DFT results

Calculations on tetragonal barium metatitanate [P4mm, no. 99] with DFT-r2SCAN yield a calculated largest energy gap near the Fermi level of 2.228 eV and a calculated electronic gap between occupied and empty levels of 2.228 eV. Experimentally, BaTiO3 (P4mm) has a band gap of 3.4 eV.
With DFT-r2SCAN, we obtain for Pd4Ga3Ge [R3, no. 146] a mean atomic volume of 14.9 Å³ per atom.
Calculations on a (100) film of ScCoC2 (about 12 Å thick, with Ni for the outermost Co) with DFT-r2SCAN yield a N(E) within ~0.2 eV of EF of 0.353 states/eV per atom.
With DFT-PBEsol, we obtain for the (11-20) SrHOI surface [P63mc, no. 186] (6.3 Å thick film) a calculated Eg^dir of 3.855 eV.
With DFT-r2SCAN, we obtain for TaWGe2Si2 [P4/mmm, no. 123] a mean atomic volume of 14.7 Å³ per atom.
With SOGGA11, we obtain for ordered Mo1.5W0.5S3 [Pm, no. 6] a N(E) within ~0.4 eV of EF of 0.391 states/eV per atom and a Mo2S3–W2S3 mixing energy (P21/m endmembers as reference) of -7.711 meV/atom.
With vdW-DF3-opt2, we obtain for the (001) V3SiC surface [Pnma, no. 62] (5.6 Å thick film) (remark: doubtful: it includes the strain energy of another functional's geometry) a surface energy of 3.05 J m-2.
Calculations on a neutral Te monovacancy (site 2 of 3) in TiPtSTe3 [P3m1, no. 156] (calculated in a cell of 24 atoms) with PBEsol+DMFT yield a largest local d moment surviving at long times in the paramagnet of 0.313 Bohr magnetons and a largest equal-time local magnetic moment of any d shell of 1.502 Bohr magnetons.
Calculations on the (10-10) MnIr3Al2 surface [P-3m1, no. 164] (14.7 Å thick film) with DFT-r2SCAN yield a calculated band gap of 0.00 eV.
Calculations on the (110) surface of rock-salt ScSe [Fm-3m] (21.0 Å film) with r2SCAN+D3(BJ) yield a N(E) within ~0.2 eV of EF of 0.618 states/eV per atom.
Calculations on a neutral O monovacancy (site 4 of 4) in BaSr2Ti3O9 [P4/mmm, no. 123] (calculated in a cell of 30 atoms) with DFT-r2SCAN (remark: doubtful: the cell's symmetry or starting geometry may have kept it from a lower structure) yield an average nearest-neighbor outward relaxation at the defect site of 0.155 Å and a largest displacement of a host atom of 0.155 Å.
With rMS-RPBEl, we obtain for Cl incorporated on the Te sublattice (site 3 of 3) in ordered HgS0.2Se0.2Te0.6 [Cm, no. 8] (1 in every 9 substituted) (remark: doubtful: the moment doesn't fit the electron count, so bands are partly filled on this k-mesh) a net μ_spin per cell of 0.554 Bohr magnetons and a max. atomic spin moment ms of 0.045 Bohr magnetons.
With DFT-r2SCAN, we obtain for FeAuSb4 [P2/m, no. 10] an a of 5.383 Å, a b of 3.913 Å, a length of lattice vector c of 6.534 Å, a crystal density of 8.928 g/cm³, an average nearest-neighbour interatomic distance of 2.540 Å and an angle between the a and c axes of the conventional cell of 90.37 deg.
Calculations on Cu4Sn3Bi [Pmm2, no. 25] with BEEF-vdW yield a N(E) within ~0.4 eV of EF of 0.391 states/eV per atom.
With DFT-r2SCAN, we obtain for W incorporated on the Nb sublattice in NbRh [P4/mmm, no. 123] (W doping level: 12.5%) a N(E) within ~0.4 eV of EF of 0.736 states/eV per atom.
With vdW-DF-cx, we obtain for As substituting for Se (site 2 of 2) in In4S3Se3 [C2] (1 in 9) a calculated electronic gap between occupied and empty levels of 0.000 eV.
Calculations on Sb incorporated on the P sublattice in KAu2PSe4 [I222, no. 23] (1 in every 4 substituted) with DFT-r2SCAN yield a substitution energy E_sub of 0.08 eV.
Calculations on K2B2Se7 [P-1, no. 2] with ωB97X yield a calculated largest energy gap near the Fermi level of 7.504 eV and a calculated electronic gap between occupied and empty levels of 7.504 eV.
With DFT-HSE06, we obtain for HfZn2Ga2 [Cmcm] (remark: doubtful: it includes the strain energy of another functional's geometry) an E_form of -0.29 eV/atom.
Calculations on As incorporated on the Se sublattice (site 2 of 2) in ZnIn2S2Se2 [P1, no. 1] (1 in every 10 substituted) with DFT-r2SCAN yield a calculated largest energy gap near the Fermi level of 0.875 eV and a calculated electronic gap between occupied and empty levels of 0.875 eV.
Calculations on a neutral Ag monovacancy in Ba2AgCu [R3m, no. 160] (calculated in a cell of 28 atoms) with DFT-PBEsol yield a N(E) within ~0.4 eV of EF of 0.796 states/eV per atom.
With PET-OMAD-S (machine-learned potential), we obtain for a neutral Ti monovacancy in TiTaC2 [P4/mmm, no. 123] (relative to the pure elements, supercell of 32 atoms) a formation energy of 6.50 eV.
With rev-vdW-DF2, we obtain for As incorporated on the O sublattice in delafossite copper indium oxide [R-3m, no. 166] (1 in every 14 substituted) a net μ_spin per cell of 1 Bohr magnetons and a max. atomic spin moment ms of 0.161 Bohr magnetons.
With MACE-MPA-0 (machine-learned potential), we obtain for the (010) Y2Ni2Sn surface [Immm, no. 71] (5.6 Å thick film) a surface energy of 1.14 J m-2.